Simulation summary

gas-phase dissociation RuH(hfac)(CO)2⁻ → Ru(hfac)(CO)2 + H⁻, hfac: hexafluoroacetylacetonato by ωB97M-V//ωB97X-D3(BJ) (remark: not checked against measurements) => dissociation energy at 0 K 3.86 eV
gas-phase dissociation WCl5(OSiMe3)⁻ → WCl5 + OSiMe3⁻ by ωB97M-V//ωB97X-D3(BJ) (remark: not checked against measurements; far from the other functionals) => dissociation energy at 0 K 4.50 eV
gas-phase dissociation Ni(CO)3(py)⁻ (in loosely held pieces) → Ni(CO)3⁻ + pyridine, py: pyridine by ωB97M-V//ωB97X-D3(BJ) (remark: not checked against measurements; the double hybrid and the other functionals disagree) => dissociation energy at 0 K 0.32 eV
the gas-phase dissociation Co(EtCp)F⁻ → CoF + EtCp⁻ by ωB97M-V//ωB97X-D3(BJ) (remark: not checked against measurements; a ground state's spin is unsure; spin-contaminated) => dissociation energy at 0 K 3.00 eV
gas-phase dissociation Co(NH2)(iPr-amd)⁻ → Co(iPr-amd)⁻ + NH2, iPr-amd: N,N'-diisopropylacetamidinato by ωB97M-V//ωB97X-D3(BJ) (remark: not checked against measurements; a ground state's spin is unsure) => dissociation energy at 0 K 3.69 eV
the gas-phase dissociation YH(tBu)2⁻ (rearranged) → YH(tBu)⁻ (rearranged) + tBu by ωB97M-V//ωB97X-D3(BJ) (remark: not checked against measurements) => dissociation energy at 0 K 2.25 eV
gas-phase dissociation In(NH2)(NHtBu)2⁺ → In(NH2)(NHtBu) + NHtBu⁺ (rearranged) by ωB97M-V//ωB97X-D3(BJ) (remark: not checked against measurements) => dissociation energy at 0 K 0.45 eV
the gas-phase dissociation Ti(SiMe3)(OMe)3⁺ (rearranged) → Ti(SiMe3)(OMe)2 + OCH3⁺ (rearranged) by ωB97M-V//ωB97X-D3(BJ) (remark: not checked against measurements) => dissociation energy at 0 K 6.28 eV
gas-phase dissociation Y(NMe2)2(OH)⁻ → Y(NMe2)(OH)⁻ + NMe2 by ωB97M-V//ωB97X-D3(BJ) (remark: not checked against measurements) => dissociation energy at 0 K 3.05 eV
gas-phase dissociation Nb(O)Et3⁻ → Nb(O)Et2⁻ (rearranged) + C2H5 by ωB97M-V//ωB97X-D3(BJ) (remark: not checked against measurements; a ground state's spin is unsure) => dissociation energy at 0 K 2.69 eV
gas-phase dissociation PdH(hfac)⁻ → Pd(hfac)⁻ + H, hfac: hexafluoroacetylacetonato by ωB97M-V//ωB97X-D3(BJ) (remark: not checked against measurements) => dissociation energy at 0 K 2.85 eV
gas-phase dissociation LaH(iPr)2⁻ (rearranged) → LaH(iPr)⁻ (rearranged) + iPr by ωB97M-V//ωB97X-D3(BJ) (remark: not checked against measurements) => dissociation energy at 0 K 2.29 eV
the gas-phase dissociation Ti(tBu)(OMe)3⁺ → Ti(OMe)3⁺ + tBu by ωB97M-V//ωB97X-D3(BJ) (remark: not checked against measurements) => dissociation energy at 0 K 1.64 eV
gas-phase dissociation Hf(GeH3)(NMe2)3⁺ → Hf(NMe2)3 + GeH3⁺ by ωB97M-V//ωB97X-D3(BJ) (remark: not checked against measurements) => dissociation energy at 0 K 3.46 eV
gas-phase dissociation Co(acac)(CO)⁻ → Co(CO) + acac⁻, acac: acetylacetonato by ωB97M-V//ωB97X-D3(BJ) (remark: not checked against measurements; the double hybrid and the other functionals disagree; spin-contaminated) => dissociation energy at 0 K 2.38 eV
gas-phase dissociation MgCp(tBu)⁻ → Mg(tBu) + Cp⁻ by ωB97M-V//ωB97X-D3(BJ) (remark: not checked against measurements; the ion is at best metastable) => dissociation energy at 0 K 1.74 eV
gas-phase dissociation SeMePh⁺ → SeMe⁺ + Ph by ωB97M-V//ωB97X-D3(BJ) (remark: not checked against measurements) => dissociation energy at 0 K 4.26 eV
gas-phase dissociation V(NtBu)Br3⁻ → V(NtBu)Br2⁻ + Br by ωB97M-V//ωB97X-D3(BJ) (remark: not checked against measurements; far from the other functionals; the double hybrid and the other functionals disagree) => dissociation energy at 0 K 3.23 eV
gas-phase dissociation CoCp(CO)(NMe3)⁻ (in loosely held pieces) → Co(CO)(NMe3) + Cp⁻ by ωB97M-V//ωB97X-D3(BJ) (remark: not checked against measurements; spin-contaminated) => dissociation energy at 0 K 1.59 eV
gas-phase dissociation Cr(CO)4(SMe2)⁺ → Cr(CO)3(SMe2) + CO⁺ by ωB97M-V//ωB97X-D3(BJ) (remark: not checked against measurements; far from the other functionals; the double hybrid and the other functionals disagree; a ground state's spin is unsure) => dissociation energy at 0 K 9.17 eV
the gas-phase dissociation Cr(CO)4(CNMe)⁺ → Cr(CO)4 + CNMe⁺, CNMe: methyl isocyanide by ωB97M-V//ωB97X-D3(BJ) (remark: not checked against measurements; far from the other functionals; the double hybrid and the other functionals disagree; a ground state's spin is unsure) => dissociation energy at 0 K 6.64 eV
the gas-phase dissociation Ti(SiMe3)(OMe)3⁻ → Ti(SiMe3)(OMe)2 + OCH3⁻ by ωB97M-V//ωB97X-D3(BJ) (remark: not checked against measurements) => dissociation energy at 0 K 3.60 eV
gas-phase fragmentation of the Cr(CO)5(PF3)⁻ anion to Cr(CO)5⁻ and neutral PF3 by ωB97M-V//ωB97X-D3(BJ) (remark: not checked against measurements) => dissociation energy at 0 K 0.24 eV
gas-phase dissociation Pt(MeCp)HMe2⁺ (rearranged) → PtHMe2 + MeCp⁺ by ωB97M-V//ωB97X-D3(BJ) (remark: not checked against measurements; a ground state's spin is unsure) => dissociation energy at 0 K 4.30 eV